SCAN run on MnSe2 [P63/mmc] (remark: not the ground state) finished: spin polarization near the Fermi level = 97.10 %, largest on-site spin moment = 3.576 Bohr magnetons; vs experiment: MnSe2 (cubic, Pa-3): ordered moment 5 μB (for Mn, 4.2 K)